Computed values

According to r2SCAN, Li₅NaBr₂I₄ (No. 65) has a mean distance from Li to its 6 nearest neighbours of 2.976 Å.

According to r2SCAN, ordered Na₀.₅Li₀.₅AuF₄ (No. 12) has a mean distance from Li to its 6 nearest neighbours of 2.140 Å and a mean distance from Na to its 6 nearest neighbours of 2.274 Å.